Calculated properties

formula & symmetry & theory & electronic density of states N(E_F) with SO coupling [per eV per atom] \\
\hline
Mg3RhAu2In3 & P-62m & DFT (r2SCAN) & 0.34 \\